Simulation summary

According to r²SCAN, K₃AlO₃ (potassium aluminum oxide) (space group C2/m) has a ρ of 2.66 g cm⁻³, a ΔE vs. competing phases of -20 meV/atom and a cohesive energy of 4.27 eV per atom.
According to GGA-PBEsol, NaSnAs (sodium tin arsenide) (space group P6₃mc) has a constant-volume pressure rise per kelvin at 300 K from DFT-PBEsol of 1.57 MPa/K and an adiabatic temperature rise per unit pressure at 300 K (PBEsol) of 11.5 K/GPa.
According to DD-RSH-CAM with spin-orbit coupling, RbHg₂AsBr₂ (space group P4̄m2) has an offset of the lowest direct gap above the band gap calculated with DD-RSH-CAM of 0.18 eV.
According to r²SCAN with independent particles and HSE06's gap, at long wavelengths, LiBa₂Mg₂N₃ (lithium barium magnesium nitride) (space group P6₃/mmc) (gap: HSE06, wavelength: 589, thickness: 50) has a n(0) (IPA) of 2.48 and a Δn(ω→0) in the IPA of 0.216.
According to r²SCAN, K₂(N₃)I (space group P4/mbm) has a ρ of 2.88 g cm⁻³, a ΔE vs. competing phases of 8 meV/atom and a cohesive energy of 3.58 eV per atom.
According to r²SCAN+D4, α-ZrNI has a calculated smallest valence-to-conduction band separation at the same k-point of 1.67 eV.
At the GGA-PBEsol level, Pb3Zn17S17 (space group P3m1) (wavelength: 555, thickness: 200) shows a smallest eigenvalue of the plasma frequency tensor of 0.00 eV, an ω_p,mid/ω_p,max (principal values) of 1, a reflectivity at 555 nm of 25 %, a Q_LSP (−ε′/ε″) at 555 nm of 0.00, a L* value of 56 and a color coordinate a* of -1.
According to r²SCAN, for one domain at 0 K, BaNdO(BO₃) (space group Amm2) has an absolute c-axis piezoelectric strain coefficient d_33 of 11.8 pC/N.